Calculated properties

* (001) Ag2Cl3Na surface (space group I4/mmm, #139), 16.4 Å film: r²SCAN+rVV10 calculated bandgap energy 1.86 eV
* (001) CoGa2Ti surface (space group Cmcm, #63), 9.2 Å film: r2SCAN meta-GGA calculated bandgap energy 0.00 eV